Simulation summary

r²SCAN+rVV10 gives Rh(111) + 4.0 F/nm² (adsorbed on the bare surface) (lateral cell area of 0.75 nm²) (remark: r2SCAN+rVV10's magnetism here may be an artefact) an average Bader charge of added F at an fcc hollow site, bonded to 3 Rh of -0.63 e and a ⟨d(F–Rh)⟩ for added F with 3-fold Rh coordination in an fcc hollow of 2.212 angstrom.
r²SCAN+rVV10 gives hydroxylated α-Al2O3(1-102), with 4.1 terminal OH and 4.1 bridging OH per nm², after replacing 8.2 OH per nm² by F (lateral cell area of 1.22 nm²) (remark: a rebuilt layer, which a real surface needn't reach; the starting surface has a lower form) a Bader charge state (average net charge) of newly added F attached to 2 Al of -0.90 e and a mean F-Al bond length for added fluorine bonded to 2 Al of 1.822 angstrom.
r²SCAN+rVV10 gives diamond(100)-(2×1), with one H on each dimer atom, after adsorbing 15.8 O per nm² (lateral cell area of 1.01 nm²) a mean net Bader charge of added O with 1 C and 1 H neighbors of -1.18 e, a mean d(O–C) for added O coordinated to 1 C and 1 H of 1.395 angstrom and a mean O–H interatomic distance for added O bonded to 1 C and 1 H of 0.995 angstrom.
r²SCAN+rVV10 gives initially clean Cu2O(111) with 9.7 adsorbed HCl molecules per nm² (lateral cell area of 1.24 nm²) (remark: a rebuilt layer, which a real surface needn't reach) a Bader charge state (average net charge) of newly added H attached to 1 O of 0.63 e and a mean H-O bond length for added hydrogen bonded to 1 O of 0.986 angstrom.
r²SCAN+rVV10 predicts that tetragonal SrTiO3(001) with a SrO top layer, initially bare, after 5.0 HBr per nm² are adsorbed (lateral cell area of 1.21 nm²) (remark: a rebuilt layer, which a real surface needn't reach) has a Bader charge state (average net charge) of newly added Br attached to 3 Sr of -0.80 e and a mean Br-Sr bond length for added bromine bonded to 3 Sr of 3.050 angstrom.
r²SCAN+rVV10 gives initially adsorbate-free p(2×2) buckled-dimer Si0.5Ge0.5(100), bearing 6.5 adsorbed O atoms per nm² (lateral cell area of 1.23 nm²) (remark: a rebuilt layer, which a real surface needn't reach; one random arrangement of the alloy) an average Bader charge of added O bonded to 2 Si, at least one of which lies more than 0.6 Å above it of -1.69 e and a d_avg(O–Si) for introduced O bound to 2 Si (the highest of them more than 0.6 Å above that O) of 1.638 angstrom.
r²SCAN+rVV10 predicts that fluorinated h-La2O3(0001) with F, rearranged, in which 2.5 O/nm² have each become 2 F (lateral cell area of 1.20 nm²) (remark: a rebuilt layer, which a real surface needn't reach) has an average Bader charge of added F bonded to 3 La, at least one of which lies more than 0.6 Å above it of -0.81 e and a d_avg(F–La) for introduced F bound to 3 La (the highest of them more than 0.6 Å above that F) of 2.502 angstrom.
r²SCAN+rVV10 predicts that the Si(111) surface, reconstructed (2×2) with adatoms and rest atoms and initially bare, after adsorbing 5.9 HBr per square nanometre (lateral cell area of 1.53 nm²) (remark: a rebuilt layer, which a real surface needn't reach) has a Bader charge state (average net charge) of newly added Br attached to 1 Si of -0.69 e and a mean Br-Si bond length for added bromine bonded to 1 Si of 2.235 angstrom.